A surface Ti atom (bonded to 6 O; 1.4 Å below the adsorbate-free surface's top heavy atom) beside the adsorbed product of the step O-Ti(OEt)3* + H2O → O-Ti(OH)(OEt)2* + EtOH (earlier: Ti(OEt)4 monomer binds at O-H and loses OEt as EtOH) on surface-hydroxylated anatase TiO2(001) (4.7 OH_t/nm²) (at a coverage of 0.78/nm²) was studied in HSE06 ΔSCF on r2SCAN+rVV10 geometries (remark: its lab check passed, but had no case like this; the real surface's full reconstruction is left out; its calibration, in a metal, may not carry over; the product may have lower forms; less sure for a transition metal in a compound), where its Ti 2p3/2 binding energy (referenced to the vacuum level of the adsorbate-free surface, calibrated to one measured line) equals 463.35 eV.